compound & space group & functional & mean Bader basin volume (Sm) [Å³] & mean Bader basin volume (As) [Å³] & mean Bader basin volume (Te) [Å³] \\
\hline
SmAsTe & Pnma & r2SCAN+rVV10 & 18.6 & 24.8 & 35.0 \\